Computed values

ωB97M-V/SMD//B3LYP-D4 predicts that the intermediate in the aqueous oxidation of the Si-Ge bond of SiH(GeH3)2-GeH3 (a cluster model of SiGe) by ClO⁻ (3 further explicit waters, etchant at 1 mol/L, multistep oxidation; at this point: adduct) has a Wiberg bond order between the central Si and the leaving Ge of 0.92, a central Si atomic charge (IAO) of 0.40 e, a q_IAO(leaving Ge) of 0.19 e and a Wiberg bond index (WBI) for the new Si-O bond of 0.31. ωB97M-V/SMD//B3LYP-D4 gives the first intermediate of Si–Ge bond scission in Si(GeH3)(SiH3)(OH)-GeH3 (SiGe cluster model) by aqueous OH⁻ (3 further explicit waters, etchant at 1 mol/L, associative path; at this point: adduct) a Wiberg bond order between the central Si and the leaving Ge of 0.63, a central Si atomic charge (IAO) of 0.89 e and a q_IAO(leaving Ge) of -0.06 e. ωB97M-V/SMD//B3LYP-D4 gives TS1 for Si–Ge bond cleavage in Si(GeH3)2(OH)-GeH3 (SiGe cluster model) by aqueous NH2O⁻ (3 further explicit waters, etchant at 1 mol/L, associative path; at this point: Si-O forms and H transfer) a Wiberg bond order between the central Si and the leaving Ge of 0.92, a central Si atomic charge (IAO) of 0.71 e, a q_IAO(leaving Ge) of 0.17 e and a WBI(Si–O, forming) of 0.16. ωB97M-V/SMD//B3LYP-D4 predicts that the TS2 structure on the Si–Ge cleavage pathway of SiF3-Ge(SiH3)3 (a molecular model of SiGe) reacting with HF in water (3 further explicit waters, etchant at 1 mol/L, associative path; at this point: Si-Ge breaks) has a Wiberg bond order between the central Si and the leaving Ge of 0.18, a central Si atomic charge (IAO) of 2.12 e and a q_IAO(leaving Ge) of -0.62 e.